Crystal, Symmetry, Case, Method, Remark, Result
Ru(0001) (clean surface), -, "tetraisopropoxohafnium adsorbed on a full inhibitor layer of butanethiol (bound by BuSH → C4H9S* + ½ H2; 5.7 per nm²), simulation cell cross-section 1.57 nm²", r2SCAN+rVV10, -, d_min(Hf_molecule–H_inhibitor) 3.42 Å; height of the precursor's Hf relative to the undisturbed layer's topmost non-H atom 3.2 Å; Bader charge of the adsorbate 0.01 e
gas-phase electron-impact dissociative ionization e + RuHCl → RuCl⁺ + H + 2e, -, -, CCSD(T)//ωB97X-D3(BJ), not checked against measurements; a ground state's spin is unsure, thermodynamic threshold energy at 0 K 10.64 eV
"SiOCH model surface of methylated a-SiO₂ (2.8 Si-CH₃/nm², 1.4 OH/nm²)", -, "reaction O-[C3H9Si]* + CoCp2 → O-Co(C5H5)* + [C3H9Si]C5H5 (CoCp2 = bis(cyclopentadienyl)cobalt) at a full inhibitor layer of (dimethylamino)trimethylsilane (bound by SiMe3(NMe2) + H* → SiC3H9* + C2H7N; 0.7 per nm²), simulation cell cross-section 1.45 nm²", optB88-vdW//r2SCAN+rVV10, not checked against measurements; its electronic state is in doubt; one patch of a glass that a learned potential made; the slab may have a lower form, reaction energy from the separated reactants to the separated products 2.25 eV
amorphous InGaZnO₄ generated with a cooling rate of 3 K/ps, -, "Ga atom (with a share of the trapped electrons; neighbours O at 1.90, 1.91 and 1.95 Å; nearest metal In at 2.73 Å; 2.55 Å from the defect) at an O vacancy holding one H (charge -1; as H on metal; the missing O was bonded to 3 Ga; nearest metals Ga at 1.9 Å, Ga at 2.4 Å, Ga at 2.5 Å, Ga at 2.7 Å and Zn at 3.4 Å)", r2SCAN ΔSCF, "not checked against measurements; a learned potential made the glass; it may ionize in a larger cell; metals trap two of the electrons, and in HSE06 such forms are almost never as stable as charge +1; without the cell's charged background, about 0.2 eV higher per unit of positive charge", Ga 2p core-level binding energy shift relative to the Ga average in the defect-free film -0.75 eV
bare β-Si3N4(0001), -, "C atom (bonded to 3 H and N; 2.0 Å above the adsorbate-free surface's top heavy atom) of intact adsorbed SiMe3(NMe2), coverage 0.67 per nm²", PBEsol ΔSCF on r2SCAN+rVV10 geometries, "not checked against measurements; the surface is metastable, as it has a lower form; at best metastable, as a reacted form is lower", C 1s CLS (reference: C bonded to 3 H and 1 N in gaseous TMSDMA) 0.21 eV
scandium trialuminide, "Pm3̄m, No. 221", "freestanding 1.89-nm-thick (111)-oriented thin film, 8 layers of atoms, upper face decorated with ordered fluorine adatoms (3.5 nm⁻²), J ∥ [101̄], T = 300 K", PBEsol on rescaled r2SCAN geometries, not checked against measurements, ballistic conductance per unit width for a Fermi level shift of -0.2 eV 9.22 G₀/nm; ballistic conductance per unit width for a Fermi level shift of -0.1 eV 8.35 G₀/nm; ballistic conductance per unit width for a Fermi level shift of +0.1 eV 8.61 G₀/nm; ballistic conductance per unit width for a Fermi level shift of +0.2 eV 8.60 G₀/nm
La_Al in a-Al₂O₃ between molybdenum electrodes with (110) surfaces, -, "2.7 Å from the electrode's outer plane at interface 1, at a site bonded to 4 O, 8.9×10¹³ per cm²", DFT (r2SCAN), one site in one model, "number of electrons transferred from the defect to the electrode (Bader) -0.10; distance from the La atom to its nearest bonded neighbour, O 2.28 Å; Bader charge on La 2.01 e"
HCHO adsorbed on Al-terminated Al3Ta(110), -, -, optB88-vdW//rev-vdW-DF2, the same calculation in rev-vdW-DF2 missed its lab check, "binding energy to the surface (negative if bound) -1.66 eV; formation energy referenced to gas-phase CH₄, H₂O and H₂ 0.60 eV"